First-principles data

ZnO(0001) (wurtzite, hydroxylated, 5.6 bridging OH/nm²), surface O atom (bonded to 3 Zn, and to Sn of the adsorbate; level with the adsorbate-free surface's top heavy atom) beside the adsorbed product of the step O-H* + SnMe4 → O-SnMe3* + CH4, areal coverage of 0.92 per square nanometer by r2SCAN+rVV10 (remark: the slab has an unscreened polarization field; the product may have lower forms) → min. O-Zn bond distance 2.11 Å, longest O–Zn bond length 2.21 Å, O–Sn bond length to the adsorbate 1.97 Å